Simulation summary

GeCu₂O₄ in C2/c, No. 15, S_O defect, on 1 of 16 sublattice sites by SevenNet-0+D3(BJ) (machine-learned potential) -> substitution energy 1.89 eV
Ba₂IrNiZn₆(11-20) in R-3m, No. 166, 6.6 Å thick by r2SCAN -> surface energy 0.99 J m-2